Calculated properties

decomposition of HCOOH* into COOH* and H* over Rh(111) with MeCp preadsorbed at 1.9 × 10¹⁴ cm⁻², A = 1.57 nm² / RPBE//rev-vdW-DF2 / reverse activation barrier from the separately adsorbed products 0.92 eV
theta-Al2O3 (C2/m), vacancy of O next to interstitial H, charge 0, spin 1/2, on the O site with 3 Al at a mean 1.79 Å, about Cs symmetry, nucleus: Al with 3 O at 1.76 to 1.80 Å and 1 H at 1.93 Å, with the most spin, mean of 2 alike / PBEsol on HSE06 geometries (remark: this charge is never the stable one; the isotropic part lacks core polarization) / isotropic ²⁷Al hyperfine coupling a 423 MHz / axial ²⁷Al hyperfine coupling b (A∥ = a + 2b) 23.7 MHz
2H-aluminium nitride, B_Al–V_N center, spin state with total moment 1 μB for defect charge -2 and 0 μB for defect charge -3, metastable form of the defect at charge -2 / r2SCAN + one-dimensional multiphonon theory with HSE06 coupling (remark: it has rearranged away from the named sites; one charge is never the lowest (negative U); the same atoms are lower as another defect; such values missed their lab check badly, and real capture can be far faster) / direct multiphonon capture cross-section at 300 K (electron capture at charge -2) 2.1e-20 cm²
amorphous mixed oxide of indium, gallium and zinc in the atomic proportions 3:2:1, O atom (bonded to 2 Ga and 1 Zn; 3.03 Å from the defect) at interstitial H (charge -1; as H on metal; nearest metals Zn at 1.8 Å, In at 1.9 Å, Ga at 2.6 Å, Ga at 3.0 Å and In at 3.0 Å) / DFT-r2SCAN (remark: not checked against measurements; a learned potential made the glass; usually not the lowest form at this charge; without the cell's charged background, about 0.2 eV higher per unit of positive charge; with the core hole its sign may differ) / initial-state O 1s binding-energy shift (relative to its element's mean in the defect-free film) 0.15 eV / initial-state O 1s binding-energy shift (relative to the same atom without the defect) 0.02 eV
a-In-Zn-O (cation ratio In:Zn = 2:1), O atom (bonded to 3 In and 1 Zn; 3.25 Å from the defect) at an O vacancy holding two H (charge 0; as two H on metals; the missing O was bonded to 4 In; nearest metals In at 2.1 Å, In at 2.3 Å, In at 2.4 Å, In at 2.8 Å and Zn at 3.7 Å) / DFT-r2SCAN (remark: not checked against measurements; a learned potential made the glass; with the core hole its sign may differ) / initial-state O 1s binding-energy shift (relative to its element's mean in the defect-free film) 0.11 eV / initial-state O 1s binding-energy shift (relative to the same atom without the defect) 0.02 eV
the aqueous cleavage of the Si-Si bond of SiH(OH)2-SiH3 (a cluster model of silicon) by F⁻ with NH4⁺, 3 further explicit waters, etchant at 1 mol/L, its parts already together, an alternative to the lowest path found, associative path / ωB97M-V/C-PCM//B3LYP-D4 (remark: this method missed its lab check) / Gibbs energy barrier at 25 °C (largest rise from the reactants or any minimum reached first) 45.4 kJ/mol
Si2N2O on Si(001), Si dangling bond (backed by three Si, a centre of the Pb family) with N in place of the Si near the interface, 0.9 Å into the Si from interface 1 / HISS (remark: one site in one model; a metastable level in HSE06; the defect moves or rebonds away from this site; a nearby site is lower; a lower state of another sort isn't counted; the same calculation in HSE06 missed its lab check) / transition level above valence band of Si (+2/+1) 1.16 eV
cubic hafnium(III) nitride (Fm-3m, No. 225), freestanding 0.43-nm-diameter nanowire oriented along the [111] direction, 10 atoms per unit cell, composition Hf₅N₅, competing magnetic state with local moments up to 0.24 μ_B summing to 0.67 μ_B / DFT-r2SCAN (remark: magnetic here, unlike the bulk, perhaps spuriously; not relaxed again in its lowest spin state; a lower magnetic state may have been missed) / relative energy per 10-atom cell (above its spin state with moments of up to 0.24 μB that sum to 0.63 μB) 0.009 eV